Compound; Space group; Method; Calculated band gap [eV]
lanthanum palladium oxide La2Pd2O7; Fd-3m; HSE; 2.04